Simulation summary

| Compound | Symmetry | Method | E_form [eV/atom] |
|---|---|---|---|
| Mn4FeGe | Cm | DFT (r2SCAN) | -0.02 |
| Ba3Ag4Bi4 | Immm | r2SCAN+rVV10 | -0.64 |
| rhombohedral ordered Ba0.5Ca0.5O | R-3m | DFT (r2SCAN) | -2.89 |
| cubic OSeZr | P213 | DFT (r2SCAN) | -2.63 |